Within r2SCAN meta-GGA, orthorhombic MgGe2O5 (space group Cmcm, orthorhombic) is found to have a lattice thermal conductivity along the most conductive direction at 300 K (BTE, r2SCAN) of 7.16 W/m-K.

Within r2SCAN+rVV10, chalcopyrite MgSnAs2 (space group I-42d) is found to have a lattice thermal conductivity along the most conductive direction at 300 K (BTE, r2SCAN) of 13.49 W/m-K.

Within r2SCAN meta-GGA, LaTa3O9 (space group P21/m) is found to have a lattice thermal conductivity along the most conductive direction at 300 K (BTE, r2SCAN) of 1.81 W/m-K.

Within r2SCAN meta-GGA, monoclinic GaCdAgTe3 (space group Cm, monoclinic) is found to have a lattice thermal conductivity along the most conductive direction at 300 K (BTE, r2SCAN) of 2.18 W/m-K.

Within r2SCAN+rVV10, tetragonal SnGa2Te (space group I-42d, tetragonal) is found to have a lattice thermal conductivity along the most conductive direction at 300 K (BTE, r2SCAN) of 9.73 W/m-K.

B3 CaS was studied in r2SCAN meta-GGA, where its lattice thermal conductivity along the most conductive direction at 300 K (BTE, r2SCAN) equals 16.30 W/m-K.

Within r2SCAN+rVV10, tetragonal ordered Mg0.5Hg0.5Te (space group I-42d, tetragonal) (temperature: 300) is found to have a lattice thermal conductivity along the most conductive direction at 300 K (BTE, r2SCAN) of 0.73 W/m-K, a direction-averaged phonon thermal conductivity of the isotopically pure crystal at 300 K from the Boltzmann transport equation with r2SCAN of 0.72 W/m-K, a proportion of heat-carrying phonon scattering due to four-phonon interactions in an r2SCAN BTE calculation at 300 K of 33.5 %, a phonon mean free path at 50% cumulative lattice thermal conductivity at 300 K (BTE, r2SCAN) of 32.7 nm, a lattice thermal conductivity along the a axis at 300 K from the Boltzmann transport equation with r2SCAN of 0.71 W/m-K and a lattice thermal conductivity along the b axis at 300 K (BTE, r2SCAN) of 0.71 W/m-K.

Within r2SCAN+rVV10, CaCd2S3 (space group Imm2) is found to have a lattice thermal conductivity along the most conductive direction at 300 K (BTE, r2SCAN) of 5.78 W/m-K.

Within r2SCAN meta-GGA, Hg(OH)F (space group P212121) is found to have a lattice thermal conductivity along the most conductive direction at 300 K (BTE, r2SCAN) of 4.04 W/m-K.

Within r2SCAN+rVV10, monoclinic AlGaTe3 (space group Cc, monoclinic) is found to have a lattice thermal conductivity along the most conductive direction at 300 K (BTE, r2SCAN) of 4.87 W/m-K.

chalcopyrite-type CuPN2 was studied in r2SCAN meta-GGA, where its lattice thermal conductivity along the most conductive direction at 300 K (BTE, r2SCAN) equals 16.97 W/m-K and its lattice thermal conductivity enhancement on isotopic purification at 300 K (r2SCAN) equals 0.31 %.

orthorhombic RhLiGeO4 (space group Imma, orthorhombic) was studied in r2SCAN meta-GGA, where its lattice thermal conductivity along the most conductive direction at 300 K (BTE, r2SCAN) equals 29.63 W/m-K.

spinel Mg2GeO4 was studied in r2SCAN meta-GGA, where its lattice thermal conductivity along the most conductive direction at 300 K (BTE, r2SCAN) equals 34.19 W/m-K.

Within r2SCAN meta-GGA, orthorhombic AuCuS (space group Cmcm, orthorhombic) is found to have a lattice thermal conductivity along the most conductive direction at 300 K (BTE, r2SCAN) of 4.22 W/m-K.

Within r2SCAN meta-GGA, orthorhombic Be2PN3 (space group Cmc2_1, orthorhombic) is found to have a lattice thermal conductivity along the most conductive direction at 300 K (BTE, r2SCAN) of 137.24 W/m-K.

triclinic Na4GeO4 (space group P-1, triclinic) was studied in r2SCAN meta-GGA, where its lattice thermal conductivity along the most conductive direction at 300 K (BTE, r2SCAN) equals 3.73 W/m-K.

hexagonal BaZnCO3F2 (space group P6_3/m, hexagonal) was studied in r2SCAN meta-GGA, where its lattice thermal conductivity along the most conductive direction at 300 K (BTE, r2SCAN) equals 1.97 W/m-K.

Within r2SCAN+rVV10, chalcopyrite SnCdP2 is found to have a lattice thermal conductivity along the most conductive direction at 300 K (BTE, r2SCAN) of 17.03 W/m-K and an isotope effect P = κ_pure/κ_nat − 1 on the lattice thermal conductivity at 300 K in vdW-corrected r2SCAN of 4.56 %.

monoclinic Y2O3 (space group C2/m, monoclinic) was studied in r2SCAN meta-GGA, where its lattice thermal conductivity along the most conductive direction at 300 K (BTE, r2SCAN) equals 5.38 W/m-K.

Within r2SCAN meta-GGA, NdAl3(BO3)4 (space group R32) is found to have a lattice thermal conductivity along the most conductive direction at 300 K (BTE, r2SCAN) of 10.12 W/m-K.

Within r2SCAN meta-GGA, Cd2GeSe4 (space group I-42m) is found to have a lattice thermal conductivity along the most conductive direction at 300 K (BTE, r2SCAN) of 3.69 W/m-K.

Within r2SCAN meta-GGA, SrGe4O9 (space group C2) is found to have a lattice thermal conductivity along the most conductive direction at 300 K (BTE, r2SCAN) of 7.79 W/m-K.

Within r2SCAN meta-GGA, monoclinic Cu2SiS3 (space group Cc, monoclinic) is found to have a lattice thermal conductivity along the most conductive direction at 300 K (BTE, r2SCAN) of 5.06 W/m-K.

Within r2SCAN meta-GGA, α-GaO2H (space group Pnma, orthorhombic) is found to have a lattice thermal conductivity along the most conductive direction at 300 K (BTE, r2SCAN) of 17.52 W/m-K and a lattice thermal conductivity enhancement on isotopic purification at 300 K (r2SCAN) of 0.78 %.